DFT results

[r2SCAN] cinnabar-type mercury selenide (P3_121, trigonal): density = 8.34 g/cm³, energy above competing phases = -155 meV/atom, cohesive energy = 1.76 eV/atom; vs experiment: HgSe (F-43m): cohesive energy = 1.82 eV per atom (298 K); HgSe (sphalerite, F-43m): density = 8.25 g/cm³
[HSE06] AgZn14Hf13O42 (P1) (remark: the magnetic order is undecided): magnetic moment = 0.01 μB per atom
[r2SCAN] LiAlW2N4 (Pnnm, orthorhombic): shear modulus = 220 GPa, Young's modulus = 527 GPa
[r2SCAN] K3LaAs2 (Ibam, orthorhombic): volume = 40.1 Å³ per atom